tetragonal WIr2Cu (I4/mmm) was studied in PET-OMat-S (machine-learned potential), where its lowest optical phonon at the zone centre (negative if imaginary) equals 119.0 cm⁻¹.

Within EAM (force field), tetragonal TiPt2Cu (I4/mmm) is found to have a volume of 14 Å³ per atom.

monoclinic SrCF (C2/m) was studied in DFT-PBEsol, where its mean electron effective mass equals 0.88 electron masses.

Within r2SCAN+D3(BJ), monoclinic TeBr3 (Cm) (under 1 GPa pressure) (remark: without LO-TO splitting) is found to have a highest zone-center phonon frequency of 229 cm⁻¹.

Within DFT-PBEsol, tetragonal TiAg3 (I4/mmm) is found to have a density of states within about 0.4 eV of the Fermi level of 0.820 states/eV per atom, a spin polarisation near the Fermi level of 9.55 %, a highest zone-centre vibration of the computed cell of 214.6 cm⁻¹ and a largest spin moment on one atom of 0.361 μB.

Within r2SCAN+SOC, trigonal Ga3AlAsSb3 (P3m1) is found to have a density of states within about 0.2 eV of the Fermi level of 0.023 states/eV per atom.

Within PET-MAD-S 1.6 (machine-learned potential), In2Ga2Al3As7 (R3m) is found to have an elastic constant C44 of 30.45 GPa, a Poisson's ratio (Hill average) of 0.268, a Vickers hardness (empirical estimate) of 5.210 GPa, a longitudinal speed of sound in a polycrystal of 4.798 km/s, a transverse speed of sound in a polycrystal of 2.700 km/s and an elastic Debye temperature of 308.3 K.

Within hybrid DFT (HSE06), trigonal ordered InSb0.75As0.25 (P3m1) is found to have a density of states within about 0.2 eV of the Fermi level of 0.021 states/eV per atom.

Within r2SCAN+rVV10, cubic Hf2CoCu (Fm-3m) is found to have a volume of 16 Å³ per atom.

Within DFT-PBEsol, Si2CN4 (Aea2) (+0.5% biaxial strain in the (001) plane) is found to have a lowest optical phonon at the zone centre (negative if imaginary) of 105.1 cm⁻¹, a mean electronic relative permittivity of 3.573 and a long-wavelength refractive index (mean over directions) of 1.890.

Within PET-OMat-S (machine-learned potential), monoclinic RbNaAg2Se2Te4 (C2) is found to have a formation energy of -0.3 eV per atom.

Rb2ZrF4Cl2 (C2/m) (on the lattice of Rb2TiF4Cl2) was studied in DFT-PBEsol (remark: without LO-TO splitting), where its highest zone-center phonon frequency equals 560 cm⁻¹.